Lu₃PtAu₂ (P4/mmm, #123) by HSE06 → lowest optical phonon at the zone centre (negative if imaginary) 48.84 cm⁻¹
C₄H₁₂I₄N₂ (P1̄, #2), at a pressure of 6 GPa by HSE06 → lowest optical phonon at the zone centre (negative if imaginary) 53.13 cm⁻¹
Pt10AlGaAs2 (I4/mmm) by PBEsol → lowest optical phonon at the zone centre (negative if imaginary) 19.89 cm⁻¹
Ca₂Pd₂InSn₃ (Cm, #8) by PET-OMat-S (machine-learned potential) → lowest optical phonon at the zone centre (negative if imaginary) 59.62 cm⁻¹